Computed values

Crystal & Symmetry & Case & Method & Mg s-projected share of the lowest unoccupied states of the isolated monolayer [%] \\
\hline
orthorhombic MgBF$_6$H & Cmme & orbitals: B F H Mg & r2SCAN+rVV10 & 54 \\